First-principles data

| compound | space group | functional | volume per atom [Å³ per atom] |
|---|---|---|---|
| Sr3MnTiO7 | Cmcm | r²SCAN | 12.4 |
| Sc2OS2 | C2/m | r²SCAN | 18.4 |
| Ba5Ti4MoO15 | Cmmm | r²SCAN+U | 12.9 |
| Hf2Mn | Fd-3m | r²SCAN | 19.1 |
| potassium dititanate | C2/m | r²SCAN | 15.6 |
| Sc3Tl4 | R-3 | r²SCAN | 23.6 |
| ZrCoP | Pnma | r²SCAN | 13.8 |
| ThPt2 | I4/mmm | r²SCAN | 21.1 |
| YZrFe4 | F-43m | r²SCAN | 15.8 |
| YFeAl | Imma | r²SCAN | 18.7 |
| Li4SeO5 | C2/c | HSE | 9.6 |
| BaYTl2 | P4/mmm | r²SCAN | 32.4 |
| Ti2SnO6 | C2/m | r²SCAN | 11.5 |
| Ti5NbFe4 | R-3m | revTPSS | 13.4 |
| MnNbOF5·4H2O | P21 | r²SCAN+rVV10 | 9.9 |
| Fe2BiO | I41/amd | r²SCAN | 17.7 |